* hexagonal SiC (P6$_{3}$mc), substitutional P on the C site at the C-core 90° Shockley partial in the basal plane, 4H polytype, Burgers vector 1/3⟨1-100⟩, line along ⟨11-20⟩, glide plane (0001), core structure: glide set, with the single-period reconstruction, one defect per 12.3 Å of line: r2SCAN (remark: not checked against measurements) +1/-1 charge-state transition energy at the dislocation core, referenced to the bulk valence band edge 1.76 eV